PBEsol predicts that the band of the rock of CH2 bonded to C and Mo (mixed with the rock of CH3 bonded to C; one mode per cell) at the reacting site after the step O-MoCl4* + BEt3 → O-MoEtCl3* + BEt2Cl (earlier: MoCl5 binds at O-H and loses Cl as HCl) on α-cristobalite SiO2(101) with 4.9 single silanols per nm² (1.6 nm² cell) (remark: such values missed their lab check in r2SCAN+rVV10; the product may have lower forms) has a harmonic wavenumber of 737 cm-1.